Simulation summary

## H2* + F* -> HF* + H* step on the Ru(0001) slab
harmonic transition-state theory on rev-vdW-DF2 results
remark: this method missed its lab check on barriers
log10 k_fwd (s⁻¹ per site, unit coverages) at 200 °C: 8.1
log10 k_fwd (s⁻¹ per site, unit coverages) at 300 °C: 8.8
log10 k_fwd (s⁻¹ per site, unit coverages) at 400 °C: 9.3
lg(k_rev/s⁻¹) at 300 °C, site-normalised, unit coverages: 9.4

## unmodified molybdenum (110), ordered monolayer of the thiol C18H38S (R-SH → RS* + ½ H2, R = octadecyl), 4.09 molecules per nm², 2 per cell
rev-vdW-DF2 results
remark: this kind of calculation missed its lab check
monolayer height, measured from the uncoated surface's highest atom to the molecules' highest atom with H omitted: 18.8 Å

## Si(001)-2x1:H, reaction Si2H6(g) + H* → SiH3* + SiH4(g) (exchange with a surface group; the two bonds swap partners) at a surface Ge atom next to Ge, 2.36 nm² cell
transition-state theory on rev-vdW-DF2//r2SCAN+rVV10 results
remark: not checked against measurements
base-10 logarithm of the rate constant (s⁻¹) at 800 °C, with the adsorbed state as the initial state: 3.7

## O adsorbed on clean Al(100), coverage 3.1 nm⁻², 1.27 nm² cell
r2SCAN+rVV10 results
remark: a rebuilt layer, which a real surface needn't reach
number of cleaved back bonds in the supercell: 8

## a-InGaZnO4 (cooling rate 270 K/ps), In atom (bonded to 5 O and 1 H; to 5 O without the defect; 1.77 Å from the defect) at interstitial H (charge -1; as H on metal; nearest metals Zn at 1.6 Å, In at 1.8 Å, Ga at 2.5 Å, Zn at 3.0 Å and In at 3.2 Å)
LAK on r2SCAN geometries results
remark: such values missed their lab check, which had only other elements; a learned potential made the glass; usually not the lowest form at this charge
¹¹⁵In quadrupole coupling C_Q (eQV_zz/h): -251 MHz

## the gas-phase reaction NiCl2(py) → NiCl2 + pyridine, py: pyridine
a collision-limit estimate on r2SCAN-D4//PBE0-D3(BJ) results
remark: not checked against measurements
log₁₀ of the upper-bound high-pressure-limit rate coefficient in s⁻¹ at 200 °C: 2.6
log₁₀ of the upper-bound high-pressure-limit rate coefficient in s⁻¹ at 300 °C: 5.2
log₁₀ of the upper-bound high-pressure-limit rate coefficient in s⁻¹ at 400 °C: 7.0

## RhAl (Pm-3m), free-standing 0.63 nm thick (110) film, 3 atomic layers, with 8 H atoms/nm² adsorbed in an ordered layer on the top face, 300 K, current along [1-10]
PBEsol on rescaled r2SCAN geometries results
remark: not checked against measurements
ballistic electrical conductance per unit width with a rigid -0.2 eV shift of the Fermi level: 4.89 G₀/nm
ballistic electrical conductance per unit width with a rigid -0.1 eV shift of the Fermi level: 5.27 G₀/nm
ballistic electrical conductance per unit width with a rigid +0.1 eV shift of the Fermi level: 4.55 G₀/nm
ballistic electrical conductance per unit width with a rigid +0.2 eV shift of the Fermi level: 4.17 G₀/nm

## InP (P63mc), I1 stacking fault on (0001), repeated every 51 Å
DFT-r2SCAN results
remark: not checked against measurements; a shift away from the gap comes only from the repetition
calculated bandgap narrowing: 0.006 eV
valence band maximum relative to that of the perfect crystal: -0.002 eV
conduction band minimum relative to that of the pristine bulk: -0.008 eV

## amorphous SiO2 with 4.1 OH per nm², adsorbed product of the step (O)2HfCl2* + H2O → (O)2HfCl(OH)* + HCl (earlier: HfCl4 binds at O-H and loses Cl as HCl, then the grafted group loses Cl as HCl to another O-H), coverage 0.69 per nm²
r2SCAN on r2SCAN+rVV10 geometries results
remark: one small patch, and a learned potential made the glass; the surface is metastable, as it has a lower form; the product may have lower forms
adsorbate-induced vacuum level shift relative to the adsorbate-free surface: -0.06 eV

## Cu2O(100) with 5.6 bridging OH per nm² (a model of copper's native oxide), reaction Ru(tmm)(CO)3 → Ru(tmm)(CO)2* + CO (Ru(tmm)(CO)3 = tricarbonyl(trimethylenemethane)ruthenium) at a full inhibitor layer of 3-hexyne (bound by hexyne + H* → C6H11*; 2.8 per nm²), 1.43 nm² cell
r2SCAN+rVV10 results
remark: an unconfirmed saddle
q_Bader of the reacting O atom at the transition state: -1.17 e
q_Bader of the reacting Ru atom at the transition state: 0.84 e
q_Bader of the reacting C atom at the transition state: 1.02 e

## hydroxyl-terminated bixbyite In2O3(111) with 3.4 bridging OH groups per square nanometer, surface O atom (bonded to H and In, and to Hf of the adsorbate; 0.8 Å above the adsorbate-free surface's top heavy atom) beside the adsorbed product of the step O-H* + Hf(NMe2)4 → O-Hf(NMe2)3* + HNMe2, coverage 0.56 per nm²
PBEsol ΔSCF on r2SCAN+rVV10 geometries results
remark: its lab check passed, but had no case like this; the product may have lower forms
O 1s core-level binding energy (CLBE, from the surface's pre-adsorption vacuum level, aligned to one measured peak): 535.71 eV
O 1s binding energy shift relative to the substrate peak: 1.66 eV

## bare Pt(111) slab, reaction MoCp2H2 → MoH(C5H5)2* + H* (MoCp2H2 = bis(cyclopentadienyl)dihydridomolybdenum), 1.07 nm² cell, gas at 10 Pa
transition-state theory on optB88-vdW//r2SCAN+rVV10 results
remark: r2SCAN+rVV10 missed its lab check on sticking probabilities; assumes that the H is carried off; its electronic state is in doubt; the adsorbed molecule has a nearly broken bond; with estimated vibrations
base-10 logarithm of the per-site net rate in s⁻¹ at 150 °C, assuming no competing reactions: 3.9
base-10 logarithm of the per-site net rate in s⁻¹ at 250 °C, assuming no competing reactions: 4.2
base-10 logarithm of the per-site net rate in s⁻¹ at 350 °C, assuming no competing reactions: 4.1
base-10 logarithm of the per-site net rate in s⁻¹ at 450 °C, assuming no competing reactions: 4.1

## gas-phase DEA channel MoCl5(NH2) + e⁻ → MoCl5⁻ + NH2
PBE0-D3(BJ)//ωB97X-D3(BJ) results
remark: not checked against measurements
thermodynamic threshold energy at 0 K: -2.72 eV

## the Si-terminated fluorite CoSi2(111) / 8.2 C atoms per nm² / Si-terminated fluorite CoSi2(111) junction, listed from the bottom up, close-packed rows parallel, the two leads aligned
PBEsol + Landauer transport results
remark: the same calculation in r2SCAN missed its lab check on sharp joins of pure metals; an idealized interface
Sharvin-corrected specific resistance: 0.991 fΩ m²
electron reflection coefficient R (mean): 45.3 %
G/A (Landauer): 0.4573 ×10¹⁵ S/m²

## amorphous MoO3 with 4.1 OH per nm² (a model of molybdenum's native oxide), full inhibitor layer of trimethoxy(propyl)silane (bound by Si(nPr)(OMe)3 → SiC5H13O2* + CH3O*), 1.46 nm² cell, 1.4 molecules per nm²
ωB97M-V//r2SCAN+rVV10 results
remark: r2SCAN+rVV10 missed its lab check on layers' densities and losses; not fully relaxed; one patch of a glass that a learned potential made; the reference surface relaxed to a lower form
mean per-molecule reaction energy (ΔE): -1.09 eV
reaction energy of putting back the most weakly held molecule: -1.39 eV

## zinc(II) selenide, substitutional tungsten on the zinc site (WZn)
DFT-r2SCAN results
d_NN(W–Se) at q = +2: 2.44 Å
displacement of W from the lattice site in charge state +2: 0.05 Å